DFT results

Hf6FeSe2 [P31m], Cl substituting for Se, 1 in 6 by DFT (r2SCAN) → density of states within about 0.4 eV of the Fermi energy 0.637 states/eV per atom
tetragonal ScPt$_{9}$Sn$_{2}$ [P4/mmm], neutral missing platinum atom (V$_\text{Pt}$) (site 4 of 4), supercell size: 24 atoms by r2SCAN+SOC → density of states within about 0.4 eV of the Fermi energy 0.424 states/eV per atom
hexagonal iron germanium telluride [P6$_{3}$/mmc], neutral missing tellurium atom (V$_\text{Te}$), supercell size: 36 atoms by r2SCAN+D3(BJ) → density of states within about 0.4 eV of the Fermi energy 0.505 states/eV per atom, spin polarization near E$_{F}$ -4.39 %, net magnetic moment of the simulation cell (spin only) 42.25 Bohr magnetons, largest local magnetic moment (spin contribution) 2.870 Bohr magnetons
A15 Ta$_{3}$Pt, palladium replacing platinum (Pd$_\text{Pt}$), 1 out of 8 by hybrid DFT (HSE06) → density of states within about 0.4 eV of the Fermi energy 0.805 states/eV per atom